Calculated properties

crystal & space group & system & method & remark & result \\
\hline
amorphous In-Ga-Zn oxide (In:Ga:Zn = 1:2:1) & - & Ga atom (neighbours O at 1.80, 1.83 and 1.85 Å; H at 1.65 Å; nearest metal Ga at 2.84 Å; 1.65 Å from the defect) at an O vacancy holding one H (charge 0; as H on metal; the missing O was bonded to 2 Ga and 1 Zn; nearest metals Zn at 1.7 Å, Ga at 1.9 Å, Ga at 1.9 Å, Ga at 3.1 Å and Zn at 3.3 Å) & r2SCAN meta-GGA & a learned potential made the glass; it may ionize in a larger cell; this form is never the stable one in HSE06 & local s spin magnetization inside the PAW sphere 0.024 electrons; p-orbital spin population in the atom's PAW sphere 0.036 electrons; d component of the site-projected spin magnetisation (PAW sphere) 0.008 electrons \\
the gas-phase dissociative ionization e⁻ + BMe2(SiMe3) → BMe2 + SiMe3⁺ + 2 e⁻ & - & - & CCSD(T)//ωB97X-D3(BJ) & not checked against measurements & 0 K thermochemical threshold energy 9.92 eV \\
amorphous multicomponent oxide with In, Ga and Zn cations in a mole ratio of 3:1:2 & - & O atom (bonded to 4 Zn; 2.60 Å from the defect) at an O vacancy with one H 4.0 Å away (charge -1; as H on metal; the missing O was bonded to 2 In and 2 Zn; the metals nearest to the vacant site are In at 1.3 Å, In at 1.7 Å, In at 2.8 Å, Zn at 3.8 Å and Ga at 3.8 Å) & r2SCAN meta-GGA & not checked against measurements; a learned potential made the glass; metals trap two of the electrons, and in HSE06 such forms are almost never as stable as charge +1; without the cell's charged background, about 0.2 eV higher per unit of positive charge; with the core hole its sign may differ & O 1s binding energy shift in the initial-state approximation, relative to the O mean in the pristine film -0.18 eV; initial-state O 1s core-level shift (CLS) from the same atom's binding energy in the pristine structure -0.14 eV \\
sphalerite-type CdTe & - & H–In defect pair (H_i–In_Cd), charge 0, atom: Te with 3 Cd at 2.81 Å and 1 In at 3.57 Å, 2.5 Å from the defect & r²SCAN ΔSCF & such values missed their lab check, which had only other elements & Te 3d core-level binding energy shift from the defect-free crystal -0.28 eV; Te 3d BE shift due to initial-state effects, relative to the perfect lattice -0.25 eV; core-hole screening component of the tellurium 3d XPS chemical shift vs. the defect-free crystal -0.03 eV \\
monoclinic ZrO2 & P2_1/c & vacancy–Ti defect pair (v_O–Ti_Zr), global-minimum configuration found for each charge state & HSE06 hybrid DFT & the supercell may bias an open shell's anisotropy; not checked against measurements & algebraically smallest eigenvalue of P_ij, the elastic dipole tensor, in the 0 charge state (positive if the crystal expands) -8.2 eV; middle principal value of the elastic dipole tensor P_ij at q = 0 (positive = expands the crystal) -5.1 eV; largest principal value of the elastic dipole tensor in charge state 0 (positive for lattice expansion) -3.1 eV \\
Si DB with N_2O backbonding near the Si4O5N2/Si(001) interface & - & 1.9 Å into the amorphous Si4O5N2 from interface 1, total charge 0, reaction: Si-Cl + H2O → Si-OH + HCl & HISS & one path at one site in one model; more than one step, with one saddle converged; not checked against measurements & transition state (TS) energy with the non-interacting neutral passivated defect and H2O gas molecule as the reference 1.63 eV \\
cubic BAs & F-43m & As on B's site next to a vacancy of B, in its lowest form at each charge & r2SCAN meta-GGA & not checked against measurements & acceptor level (0/1-) above E_v 0.53 eV; pressure coefficient of the (0/-1) transition level relative to the valence band maximum -3 meV/GPa; pressure derivative of the (0/-1) level depth below the conduction-band minimum -4 meV/GPa \\
fully Cl-covered Si(111) (one terminal Cl per top Si) & - & C atom (in C4H10AlO; bonded to H, O and 2 C) of reacted AlMe2(OiPr) (split into C4H10AlClO (with Cl from the slab, with no bond to the surface) and CH3 (on Si)), surface concentration Γ = 0.87 nm⁻² & r²SCAN on r²SCAN+rVV10 geometries & other products may be lower & Bader charge on C in the ground state 0.56 e; final-state Bader charge of C, including the core-hole charge -0.54 e; Bader electrons gained by the adsorbate upon core-hole creation (overestimates the charge transfer) 0.12 \\
monoclinic HfO2 & P2_1/c & Li–La defect pair (Li_i–La_Hf), charge +2, spin 1, about C1 symmetry, nucleus: Hf with 7 O at 2.01 to 2.38 Å and 1 Li at 2.78 Å, 3.96 Å from the atom with the most spin & PBEsol on HSE06 geometries & the isotropic part lacks core polarization & ¹⁷⁷Hf Fermi contact hyperfine interaction -8.76 MHz; dipolar ¹⁷⁷Hf hyperfine coupling constant T (A∥ = a_iso + 2T) 0.60 MHz \\
polar orthorhombic (Pca21) HfO2 with Y on 12.5% of the cation sites and compensating vacancies on 3.12% of the O sites & - & Hf28Y4O62 SQS (one configuration), (111) film strained biaxially by 0%, collective polarization reversal with role reversal of polar and spacer layers & r²SCAN+rVV10 & not checked against measurements & polarization switching barrier 49.9 meV per formula unit; E_reversed − E_initial (dopants fixed in place) 41.5 meV per formula unit; P_s along c (ΔP/2) 43.0 μC/cm2; out-of-plane P_s 25.0 μC/cm2 \\
Si2H6* dissociation to 2 SiH3* on NiSi(111) (mixed Ni/Si termination) with a CH2CHCH2 coverage of 1.7 nm⁻² & - & periodic surface cell of 1.16 square nanometres & harmonic transition-state theory on r²SCAN+rVV10//rev-vdW-DF2 & the same calculation in rev-vdW-DF2 missed its lab check on clean surfaces' barriers; the saddle has no imaginary mode on a rigid slab; the surface itself rearranges; an earlier saddle may be higher & log₁₀(k_−1/s⁻¹), reverse step, per site with θ = 1 for each reacting adsorbate, T = 300 °C -2.9; common logarithm of the reaction probability per surface collision from the gas phase at 300 °C, layer blocking not included -0.9 \\
Rh(CH2CHCH2)3 adsorbed on Rh(111) with an I precoverage of 3.8 nm⁻² & - & periodic surface cell of 1.57 square nanometres & rev-vdW-DF2 & this method missed its lab check on clean surfaces; it may split as it lands; it binds differently on the clean surface & change in adsorption energy relative to the clean surface (positive = weaker binding) 0.71 eV \\